First-principles data

According to r²SCAN+rVV10, the ligand transfer O* + SF4 → O-SF3* + F*, which hands F to a top La atom (originally bonded to 6 O) on bare hexagonal La2O3(0001) (1.20 nm² cell) has a Bader charge on the reacting La atom in the transition state of 2.12 e, a Bader charge on the reacting O atom in the transition state of -1.29 e, a Bader charge on the reacting S atom in the transition state of 2.28 e and a Bader charge on the reacting F atom in the transition state of -0.68 e.

At the PBE0-D3(BJ)/SMD//B3LYP-D4 with no outer waters and a literature proton hydration energy level, the aqueous deprotonation with ligand loss [Sn(C₂HO₄)(H₂O)₃]⁺ → [Sn(C₂O₄)(H₂O)₂] + H₂O + H⁺ (ligand, in any protonation state: oxalate) (remark: the same calculation in ωB97M-V/SMD missed its lab check; the method's mean absolute error on like measurements is 4.1 log units) shows a pKa (25 °C) of -4.6.

At the r²SCAN with a full core hole level, an O atom (neighbours In at 2.04 Å (which has 5 O), In at 2.09 Å (6 O), In at 2.12 Å (5 O)) in In-Zn-O in the amorphous phase (In:Zn at. ratio 2:1) (defect-free, quenched sample 3, rearranged to a lower form, 1 eV broadening, energy scale calibrated to ZnO's measured peak) (remark: not checked against measurements; a learned potential made the glass) shows a maximum cross-section σ_max of the 1st of 3 O K-edge absorption peaks of 1.04 Mb, an oxygen K-edge photoabsorption cross section at peak 2 of 3 of 0.59 Mb and a σ_peak (O K-edge XAS, peak 3 of 3) of 0.62 Mb.

At the PBEsol ΔSCF on r²SCAN+rVV10 geometries level, a C atom (in a molecule with no bond to the surface; bonded to 2 H, O and C; one of 4 alike) of intact adsorbed Si(OEt)4 on (101)-oriented α-cristobalite SiO₂ with surface concentrations of 2.4 × 10¹⁴ OSi(CH3)3/cm² and 2.4 × 10¹⁴ OH/cm² (coverage 0.61 per nm²) (remark: its lab check passed, but had no case like this; one of several forms of this termination) shows an EB(C 1s) (adsorbate-free surface E_vac = 0, calibrated to one experimental line) of 291.28 eV.

At the r²SCAN + T-matrix level, a substitutional tellurium atom in cubic C [Fd-3m, No. 227] (charge +2) (remark: not checked against measurements) shows a frequency of the lowest phonon-scattering resonance, sharp or broad, determined from scattering phase shifts of 6.7 THz.

At the optB88-vdW//rev-vdW-DF2 level, HCN* → CN* + H* on Al/Ru-terminated RuAl(110) (remark: the same calculation in rev-vdW-DF2 missed its lab check) shows a barrier height from the adsorbed reactant to the transition state of 1.01 eV and a transition-state level on the energy profile, with the gas-phase reactant as zero of -1.15 eV.

At the ωB97M-V/SMD//B3LYP-D4 level, the first transition state (TS1) along the pathway by which H₂SO₄ breaks the Al–O bond of Al(OH)₂(H₂O)-OAl(OH)₂(H₂O) (a cluster representing Al₂O₃) in water (3 further explicit waters, etchant at 1 mol/L, its parts already together, a path on which the metal first binds the new group; at this point: Al-O forms and H transfer) shows a Wiberg bond index of the Al–O bond to the leaving group of 0.43, an intrinsic atomic orbital partial charge on the central aluminum atom of 1.49 e, an IAO atomic charge on the departing O atom of -0.91 e and an Al-O Wiberg bond order (forming bond) of 0.20.

At the r²SCAN ΔSCF on r²SCAN+rVV10 geometries level, an F atom (in F2N; bonded to N; F-N 1.39 Å) of reacted NF3 (split into F2N (on N) and F (on Hf)) on aminated monoclinic HfO2(001), with 3.8 bridging NH2 and 3.8 bridging OH per nm² (coverage 0.95 per nm²) (remark: its lab check passed, but had no case like this; the surface is metastable, as it has a lower form; other products may be lower; less sure, as electrons probably drifted into a level that the hole pulls down) shows an EB(F 1s) (adsorbate-free surface E_vac = 0, calibrated to one experimental line) of 692.25 eV.

According to rev-vdW-DF2, fluorine ingress at the Co/Si-terminated (100) face of CoSi (the most weakly bound atom of an adsorbed layer of 5.1 F atoms/nm² (4 per cell), with the others left on the surface, from its most stable site on the surface to that up to 2.15 Å deep) (remark: not checked against measurements; the saddle leads to a state with another adatom moved) has an overall energy barrier without zero-point correction of 4.51 eV, a zero-point vibrational energy (ZPVE) correction to the barrier height of 0 eV and a kinetic prefactor (300 °C) of 9.9e+11 s⁻¹.

At the harmonic transition-state theory on r²SCAN+rVV10//rev-vdW-DF2 level, the reaction Hf(N(CH3)2)2Cp(NH)* → Hf(N(CH3)2)Cp(NH)* + N(CH3)2* on Hf/N-terminated HfN(100) (remark: the same calculation in rev-vdW-DF2 missed its lab check on barriers) shows a 200 °C forward rate constant, log10(k/s⁻¹) of 8.2, a 300 °C forward rate constant, log10(k/s⁻¹) of 9.1, a 400 °C forward rate constant, log10(k/s⁻¹) of 9.8 and a base-10 logarithm of the per-site reverse rate constant in s⁻¹ at 300 °C and unit coverages of 5.0.

According to HSE06, self-trapped holes (a peroxide at charge +2) in amorphous Ga-Zn oxide (Ga:Zn = 1:2) (on atoms within a few Å of an O site at the top of the valence band, originally bonded to Zn at 1.94 Å, Zn at 1.95 Å, Zn at 1.99 Å, Zn at 2.04 Å, Fermi level at the conduction band minimum, against the perfect film) (remark: a learned potential made the glass; not checked against measurements, and a related check on crystals missed; one site in one model) has an energy required to form the defect in charge state +2 of 4.72 eV.

According to transition-state theory on HSE06-D3(BJ)//r²SCAN+rVV10, the reaction GaH(g) + H* → GaH2* (insertion in a surface bond) at a surface N atom on H-passivated AlN(000-1) (H on three top atoms in four, 1.00 nm² cell) (remark: not checked against measurements) has a log10 of the reaction rate per free site in s⁻¹ from the gas at 1 Torr and 1100 °C of 4.1, a log10 of the reaction rate per free site in s⁻¹ from the gas at 1 Torr and 1350 °C of 4.1, a log10 of the reaction rate per free site in s⁻¹ from the gas at 1 Torr and 1600 °C of 4.0, a log₁₀ of the first-order rate constant for reaction from the adsorbed state, in s⁻¹, at 1100 °C of 8.5, a log₁₀ of the first-order rate constant for reaction from the adsorbed state, in s⁻¹, at 1350 °C of 9.2 and a log₁₀ of the first-order rate constant for reaction from the adsorbed state, in s⁻¹, at 1600 °C of 9.8.